| crystal | symmetry | system | experimental value | functional | remark | result |
|---|---|---|---|---|---|---|
| MgLaY | I4mm | - | - | DFT (r2SCAN) | - | frequency of the lowest Γ-point optical mode (negative values denote imaginary frequencies) 47.95 cm⁻¹ |
| OsY | P6₃/mmc | - | - | optB88-vdW | - | density of states within about 0.2 eV of the Fermi energy 0.382 states/eV per atom; mean Fermi velocity ⟨vF⟩ 7.243 10⁵ m/s |
| RhScLiAs | F4̄3m | - | - | PET-MAD-S 1.6 (machine-learned potential) | without LO-TO splitting | top zone-centre optical mode 356 cm⁻¹ |
| CuRuMo₄W₂ | Pmmm | - | - | PET-OMAD-S (machine-learned potential) | - | Hill-averaged shear modulus GH 94.42 GPa; VRH Young's modulus 252.3 GPa; Poisson's ratio νH in the Hill approximation 0.336; longitudinal sound speed in the polycrystalline material 5.450 km s⁻¹; speed of sound (shear waves, polycrystal) 2.710 km s⁻¹; Debye temperature from elastic wave velocities 368.9 K |
| VIr3 | Pm-3m | +3% uniaxial strain along [001], other dimensions held | - | DFT (r2SCAN) | without LO-TO splitting | top zone-centre optical mode 175 cm⁻¹ |
| CaCuAl | P-62m | - | - | DFT (PBEsol) | - | electron-phonon resistivity at 300 K 15.4 micro-ohm cm |
| B4 MgSe | - | +2.25% axial strain along [11̄00] at fixed cross-section | unstrained MgSe (zinc blende, F-43m): band gap = 4.05 eV (300 K) | ωB97X | - | calculated Eg (direct) 7.850 eV |
| GaZnCa | P6₃/mmc | - | - | DFT (PBEsol) | - | formation energy from the elements -0.42 eV per atom |
| Sn₂AuCu₂Ag | I4mm | - | - | PET-OMat-S (machine-learned potential) | - | Hill-averaged shear modulus GH 25.98 GPa; VRH Young's modulus 70.34 GPa; stiffness matrix element C11 101.7 GPa; stiffness matrix element C12 57.99 GPa; stiffness matrix element C13 71.33 GPa; stiffness matrix element C33 129.5 GPa |
| MoTiZr₄N₆ | P3m1 | - | - | r2SCAN-L | - | density of states within about 0.4 eV of the Fermi energy 0.452 states/eV per atom |
| ordered YCuSnSe₂.₅S₀.₅ | P1 | - | - | DFT (PBEsol) | - | Hill-averaged shear modulus GH 23.36 GPa; VRH Young's modulus 59.33 GPa; maximum zone-centre phonon frequency ω_max of the modelled cell 257.2 cm⁻¹; excess enthalpy over a mechanical mixture of Ama2 YCuSnS₃ and Ama2 YCuSnSe₃ 0.847 meV/atom; Poisson's ratio νH in the Hill approximation 0.270; longitudinal sound speed in the polycrystalline material 3.527 km s⁻¹ |
| V2Fe | P-3m1 | - | - | optB88-vdW | - | density of states within about 0.2 eV of the Fermi energy 0.614 states/eV per atom |
| Fe₂Y₂BC | Imma | - | - | PET-OMat-S (machine-learned potential) | - | formation energy from the elements -0.32 eV per atom |
| GaSr₃PO₃ | P6₃/mmc | - | - | DFT (PBEsol) | doubtful | direction-averaged hole mass mh (harmonic mean) 1.016 m_0 |
| Mg2C3 | C2/m | - | - | hybrid DFT (HSE06) | - | atomic volume 10.8 Å3/atom |
| orthorhombic NiGe | Pnma | -2% uniaxial deformation along [001] | - | HSEsol | - | density of states within about 0.2 eV of the Fermi energy 0.185 states/eV per atom; energy relative to the unstrained structure 2.267 meV/atom; uniaxial stress (tension positive) -2.852 GPa |
| GaInSSe₂ | Cc | ε_biax = -1.5% in the (010) plane | - | hybrid DFT (HSE06) | - | calculated Eg (direct) 2.122 eV |
| Heusler AlCo₂Ti | - | - | saturation moment per atom = 0.175 μB (L2_1) | r2SCAN+SOC | - | net spin moment 0.25 μ_B/atom |
| LaNi4Ga | Cmmm | - | - | DFT (LDA) | - | formation energy from the elements -0.47 eV per atom |
| W₄HfSc | F4̄3m | - | - | HISS | - | calculated band gap Eg 0.00 eV |
| SnSr₂O₄ | Cmce | under 5 GPa | - | hybrid DFT (HSE06) | without LO-TO splitting | top zone-centre optical mode 817 cm⁻¹ |
| LiAgNaSb | P6₃mc | ε_biax = +0.5% in the (0001) plane | - | PBEsol0 | - | atomic volume 21.5 Å3/atom |
| PbCdCu₂S₂Se₂ | C2 | - | - | hybrid DFT (HSE06) | - | calculated band gap Eg 0.00 eV |
| MoTaNb₄ | P3̄m1 | - | - | MACE-MPA-0 (machine-learned potential) | - | atomic volume 17.8 Å3/atom |